First-principles data

[r²SCAN+U] LaNiO4 (#2): Néel temperature = 16 K, T_MF = 21 K, Curie–Weiss temperature = -17 K, spin wave (SW) bandwidth W_SW = 14 meV, maximum spin wave speed c_max = 5.7 km/s, lowest magnon propagation speed = 3.6 km/s
[r²SCAN+U] Mo2YCaO8 (#82): Néel temperature = 3.3 K, T_MF = 7.0 K, Curie–Weiss temperature = -4.3 K
[r2SCAN] InFeTi2 (#123) (remark: With all its spins parallel, the crystal lies 20 meV per spin above this order in r2SCAN, which is far more than in the model. So its spins don't follow the model, and none of these values can be relied on): Néel temperature = 629 K, T_MF = 977 K, Curie–Weiss temperature = 919 K, spin wave (SW) bandwidth W_SW = 350 meV
[r2SCAN] AlGdO3 (#74): Néel temperature = 6.9 K, T_MF = 9.3 K, Curie–Weiss temperature = -6.9 K, spin wave (SW) bandwidth W_SW = 0.74 meV, maximum spin wave speed c_max = 0.26 km/s, lowest magnon propagation speed = 0.18 km/s; vs observed: AlGdO3 (Pnma): Néel temperature 3.87 K; AlGdO3 (orthorhombic perovskite, Pnma): Curie-Weiss temperature -4.6 K
[r2SCAN] IrRhRuNi (#160): Néel temperature = 137 K, T_MF = 190 K, Curie–Weiss temperature = 157 K, spin wave (SW) bandwidth W_SW = 226 meV
[r2SCAN] Na4RuN3 (Cc): Néel temperature = 5.4 K, T_MF = 11 K, Curie–Weiss temperature = -4.6 K
[r²SCAN+U+rVV10] MnInBrCl2 (P21/m): Néel temperature = 8.0 K, T_MF = 64 K, Curie–Weiss temperature = -66 K, spin wave (SW) bandwidth W_SW = 6.7 meV
[r²SCAN+U] melilite-type CoBa2Ge2O7: Néel temperature = 6.2 K, T_MF = 12 K, Curie–Weiss temperature = -12 K, spin wave (SW) bandwidth W_SW = 2.0 meV, maximum spin wave speed c_max = 1.3 km/s, lowest magnon propagation speed = 0.19 km/s; vs observed: Néel temperature 6.7 K (melilite, single crystal, neutron diffraction)